| compound | system | functional | remark | result |
|---|---|---|---|---|
| the reaction Ir(CH2CHCH2)(CO)3* + O* → Ir(CO)3* + CH2CH(CH2)O* on Ir(111) | - | optB88-vdW//rev-vdW-DF2 | this method puts whole depositions too far uphill; a bond is so stretched that an adsorbate may be little more than its pieces; a ligand is bound by another atom than usual | reaction energy (each species adsorbed separately) -0.14 eV |
| surface step CH3C(CH)C(CH3)CHO* + O* → CH3C(C)C(CH3)CHO* + OH* on the (10-15) face of ruthenium | - | r²SCAN+rVV10//rev-vdW-DF2 | not checked against measurements | reaction energy (each species adsorbed separately) -0.30 eV |
| disordered RuO2 layer on Ru(0001), with 3.8 OH per nm² (a model of ruthenium's native oxide) | reaction HfCl4 → HfCl3* + Cl*, 1.57 nm² cell | RPBE//r²SCAN+rVV10 | not checked against measurements; a structure isn't fully relaxed; its electronic state is in doubt; one patch of a glass that a learned potential made | reaction energy (from the separated reactants to the adsorbed products) 0.19 eV |
| PO(a) → O(a) + P(a) dissociation step on the Al/Ir-terminated IrAl(110) facet | - | r²SCAN+rVV10//rev-vdW-DF2 | not checked against measurements | reaction energy (each species adsorbed separately) -0.06 eV |
| H/Si(001)-(2×1), H-covered everywhere but the reaction site | reaction SiH2CH3* + H* → SiH2* + CH4(g) (elimination from an adsorbed fragment; the group's CH3 leaves with the other site's H) at neighbouring atoms of two dimers in one row (Ge-SiH2CH3 and Ge-H), cell cross-section 2.36 nm² parallel to the surface | ωB97M-V//r²SCAN+rVV10 | not checked against measurements; the path's product lies well above the lowest | reaction energy (to the separated products) 2.32 eV; reaction energy (to the adsorbed products, before desorption) 2.13 eV; desorption energy of the gaseous product 0.19 eV |
| dissociation of adsorbed CH2C into CHC* and H* on Si-terminated NbSi2(10-12) | - | optB88-vdW//rev-vdW-DF2 | not checked against measurements | reaction energy (each species adsorbed separately) -0.16 eV |
| the reaction CHCHCHCCHCHC* → CCHCHCCHCHC* + H* on Rh(211) | - | r²SCAN+rVV10//rev-vdW-DF2 | not checked against measurements; the slab's lower magnetic state isn't used | reaction energy (each species adsorbed separately) -0.58 eV |
| amorphous Si3N4 with surface densities of 4.3 NH2 and 4.3 NH per nm² | reaction [C5H7O2]* + Ru(cymene)(chd) → [C5H7O2]Ru(cymene)* + chd (Ru(cymene)(chd) = (1,3-cyclohexadiene)(p-cymene)ruthenium) at a full inhibitor layer of acetylacetone (enol) (bound by Hacac + NH2* → C5H7O2* + NH3; 3.4 per nm²), cell footprint 1.16 nm² | r²SCAN+rVV10 | not checked against measurements; its edge-sharing tetrahedra may be unusually reactive; one patch of a glass that a learned potential made; the slab has a lower form | reaction energy (from the separated reactants to the separated products) 2.24 eV |
| dissociation of adsorbed SiClI into SiCl* and I* on Si-terminated Mo3Si(110) | - | optB88-vdW//rev-vdW-DF2 | not checked against measurements | reaction energy (each species adsorbed separately) -0.10 eV |
| reaction cyclo[CH(Si)CHCHCHCH]* → (Cp)* + Si* on Sc/Si-terminated ScSi(010) (axes c < a < b) | - | optB88-vdW//rev-vdW-DF2 | not checked against measurements; the program warned about an electronic state | reaction energy (each species adsorbed separately) -1.40 eV |
| the reaction TaCl5* + AlCl2* → TaCl4* + AlCl3* on Al-terminated Al3Ta(110) | - | RPBE//rev-vdW-DF2 | this method puts whole depositions too far uphill; the program warned about an electronic state | reaction energy (each species adsorbed separately) -1.34 eV |
| the reaction MoH2Cp2* → MoHCp2* + H* on Mo/N-terminated β-Mo2N(001) | - | RPBE//rev-vdW-DF2 | this method puts whole depositions too far uphill | reaction energy (each species adsorbed separately) 0.34 eV |
| loss of one O atom from adsorbed MoOCl4 to the Mo(110) surface, leaving MoCl4* and O* | - | r²SCAN+rVV10//rev-vdW-DF2 | this method puts whole depositions too far uphill | reaction energy (each species adsorbed separately) -1.18 eV |
| hydroxylated m-ZrO2(-111), bridging OH coverage 4.5 nm⁻² | reaction O-H* + HfCp2Cl2 → O-Hf(C5H5)2Cl* + HCl (HfCp2Cl2 = dichlorobis(cyclopentadienyl)hafnium), cell footprint 1.33 nm² | ωB97M-V//r²SCAN+rVV10 | not checked against measurements | reaction energy (from the separated reactants to the separated products) -0.71 eV |
| Ta(NH)F5* → TaF5* + NH* on the N-terminated ε-TaN(10-11) surface | - | r²SCAN+rVV10//rev-vdW-DF2 | this method puts whole depositions too far uphill | reaction energy (each species adsorbed separately) -0.48 eV |
| dissociation of adsorbed CH2OH into adsorbed CHOH and H on the Ni/Si-terminated NiSi(111) surface | - | RPBE//rev-vdW-DF2 | not checked against measurements | reaction energy (each species adsorbed separately) 0.20 eV |
| Si(100)-(2×1) passivated with one H per dimer atom (two per dimer) | etch step (*Si)SiH3 + *Si-H → *Si-*Si + SiH4(g), where the two that stay were already bonded before the step (SiH4 leaving, with a neighbour's H; once the site has reacted with 2 H2), simulation cell with a 1.18 nm² cross-section parallel to the surface | r²SCAN+rVV10 | this method missed its lab check on desorption | reaction energy (to the separated products) 1.80 eV |
| amorphous Ta2O5 with 4.7 OH per nm² | reaction Ru(PhEt)(Et-chd) → RuC8H12* + C8H10* (Ru(PhEt)(Et-chd) = (1-ethyl-1,4-cyclohexadiene)(ethylbenzene)ruthenium), 1.27 nm² cell | optB88-vdW//r²SCAN+rVV10 | not checked against measurements; one patch of a glass that a learned potential made; the slab has a lower form | reaction energy (from the separated reactants to the adsorbed products, with the surface annealed) -0.69 eV |
| Nb(110) with 0.8 Cl per nm² on its terrace | etch step *NbCl3 + *Cl → NbCl4(g) (the Nb is an adatom, and takes Cl from the terrace), 1.23 nm² cell | r²SCAN+rVV10 | not checked against measurements; the open-shell product is less sure | reaction energy (to the separated products) 6.36 eV; desorption energy of the gaseous product 5.98 eV; desorption energy of the gaseous product (from its lowest adsorbed form found) 6.17 eV |
| Al2O3 in the amorphous state | reaction Al-O + H2O → Al-OH + H-O of one molecule with one Al-O bond, bond selected as typical, Al–O distance 1.95 Å, first shell of 5 O for the attacked Al and 3 Al for the leaving O, Al–O–Al angles involving the bond 98°, 121° | r²SCAN+rVV10 | this method missed its lab check on reaction energies; a learned potential made the glass; other bonds change too; the search is unsure in glasses with a metal; includes a lasting rearrangement of the glass | reaction energy (from the free gas and the empty glass, negative if favourable) 0.82 eV |
| the reaction AlBr2I* → AlBrI* + Br* on Al-terminated γ-TiAl(110) | - | RPBE//rev-vdW-DF2 | this method puts whole depositions too far uphill | reaction energy (each species adsorbed separately) -0.05 eV |
| amorphous HfO2 film surface with an areal OH density of 6.7/nm² | reaction CH3O3S* + H2O → MeSO3H + OH* at a full inhibitor layer of methanesulfonic acid (bound by MeSO3H + OH* → CH3SO3* + H2O; 4.2 per nm²), cell footprint 1.19 nm² | HSE06-D3(BJ)//r²SCAN+rVV10 | r2SCAN+rVV10 missed its lab check on layers' densities and losses; one patch of a glass that a learned potential made | reaction energy (from the separated reactants to the separated products) 0.96 eV |
| reaction TiCpNCl2* → TiCpNCl* + Cl* on N/Ti-terminated TiN(100) | - | optB88-vdW//rev-vdW-DF2 | this method puts whole depositions too far uphill | reaction energy (each species adsorbed separately) -0.27 eV |
| the reaction SiHI* → SiH* + I* on Co/Si-terminated CoSi(100) | - | r²SCAN+rVV10//rev-vdW-DF2 | not checked against measurements; a bond is so stretched that an adsorbate may be little more than its pieces; the slab's lower magnetic state isn't used | reaction energy (each species adsorbed separately) 0.21 eV |
| hydroxylated bixbyite In2O3(111) surface with a bridging OH density of 3.4 nm⁻² | reaction O-H* + O-ZnEt* → (O)2Zn* + C2H6 (later ligand exchange; following O-H* + ZnEt2 → O-ZnEt* + C2H6; the grafted Zn is bonded to one O and one OH of the surface), cell cross-section 1.78 nm² parallel to the surface | RPBE//r²SCAN+rVV10 | not checked against measurements; may be largely strain | reaction energy (to the separated products) 0.93 eV; reaction energy (to the adsorbed products, before desorption) 1.08 eV; desorption energy of the gaseous product -0.15 eV |
| H-passivated Si(001) (2×1) in which the first atom's dimer partner is one C atom | reaction H* + H* → H2(g) (recombinative desorption) at neighbouring atoms of two dimers in one row (Si-H and Si-H), cell cross-section 2.36 nm² parallel to the surface | r²SCAN+rVV10 | not checked against measurements | reaction energy (to the separated products) 2.39 eV; reaction energy (to the adsorbed products, before desorption) 2.34 eV; desorption energy of the gaseous product 0.04 eV |
| surface reaction cyclo[CH2CHCHCHCH2CHCHCH](ads) → cyclo[CH2CHCHCHCHCHCHCH](ads) + H(ads) on PtSi(011) (Si termination, b < a < c setting) | - | r²SCAN+rVV10//rev-vdW-DF2 | not checked against measurements | reaction energy (each species adsorbed separately) 0.05 eV |
| MoO(OH)* + H* → MoO* + H2O* on Si-terminated tetragonal MoSi2(112) | - | optB88-vdW//rev-vdW-DF2 | this method puts whole depositions too far uphill | reaction energy (each species adsorbed separately) 1.23 eV |
| methylated amorphous SiO2 (a model of SiOCH), with 2.8 Si-CH3 and 1.4 OH per nm² | reaction O-H* + MoO2Br2 → O-MoOBr2(OH)*, 1.45 nm² cell | HSE06-D3(BJ)//r²SCAN+rVV10 | not checked against measurements; one patch of a glass that a learned potential made; the slab may have a lower form | reaction energy (from the separated reactants to the adsorbed products) -0.59 eV |
| dissociation of adsorbed Al(CH3)2F into Al(CH3)2* and F* on Al-terminated Al3Ti(110) | - | RPBE//rev-vdW-DF2 | this method puts whole depositions too far uphill | reaction energy (each species adsorbed separately) 0.33 eV |
| Ag(111) with 0.9 Cl per nm² on its terrace | etch step *AgCl + *Cl → AgCl2(g) (the Ag is an adatom, and takes Cl from the terrace), 1.15 nm² cell | RPBE//r²SCAN+rVV10 | not checked against measurements; the open-shell product is less sure | reaction energy (to the separated products) 1.88 eV; desorption energy of the gaseous product 1.85 eV; desorption energy of the gaseous product (from its lowest adsorbed form found) 2.13 eV |
| detachment of the CCHCHCHCH ring from Co(cyclo[CCHCHCHCH])(CO)2* on Co(0001), with the ring and Co(CO)2 both remaining adsorbed | - | r²SCAN+rVV10//rev-vdW-DF2 | this method puts whole depositions too far uphill; its magnetic state may differ from rev-vdW-DF2's | reaction energy (each species adsorbed separately) 0.76 eV |